DFT results

amorphous InGaZnO4 (a-InGaZnO4), Ga atom (bonded to 4 O; 3.22 Å from the defect) at an O vacancy holding one H (charge -1; as H on metal; the missing O was bonded to 1 Ga and 2 Zn; nearest metals Ga at 1.7 Å, Zn at 1.9 Å, Zn at 2.1 Å, Ga at 3.2 Å and Ga at 3.6 Å) by HSE06 on r²SCAN geometries (remark: such values missed their lab check; a learned potential made the glass; it may ionize in a larger cell; metals trap two of the electrons, and in HSE06 such forms are almost never as stable as charge +1) → quadrupole coupling C_Q of ⁷¹Ga -29.7 MHz